Simulation summary

In2CO in #122 | DFT-HSE06 | ΔH_f -0.16 eV atom⁻¹
MgSbAs in #33 | DFT (LDA) (remark: doubtful: it includes the strain energy of another functional's geometry) | ΔH_f -0.16 eV atom⁻¹
MgTi2Rh3 in #123 | DFT-HSE06 (remark: doubtful: it includes the strain energy of another functional's geometry) | ΔH_f -0.97 eV atom⁻¹
Zr3NbSi4 in #6 | AM05 (remark: doubtful: it includes the strain energy of another functional's geometry) | ΔH_f -0.95 eV atom⁻¹
AcZn2PAs3N in Cm | DFT-r2SCAN | ΔH_f -0.53 eV atom⁻¹
ZnCd2Al2S6 in #1 | SG4 | ΔH_f -0.76 eV atom⁻¹
PbSn4Se5 in #166 | DFT (LDA) | ΔH_f -0.46 eV atom⁻¹
Mn4Rh4BiSb3 in #215 | r²SCAN+rVV10 | ΔH_f -0.40 eV atom⁻¹